First-principles data

Crystal; System; Method; Remark; Fluorine binding energy with respect to interstitial F 5.5 Å into amorphous HfO2 (positive = bound), Fermi level at the valence-band maximum of amorphous InGaZnO4 [eV]; EB, positive when bound, relative to interstitial F 5.5 Å deep in amorphous HfO2, EF at the centre of the amorphous InGaZnO4 gap [eV]
oxygen vacancy with incorporated fluorine near the interface between amorphous HfO2 and the amorphous InGaZnO4 beneath it; z = 5.7 Å into amorphous HfO2, with z = 0 at interface 1; HSE06; "one site in one model; a lower structure may be missing; not checked against measurements"; 1.18; 1.18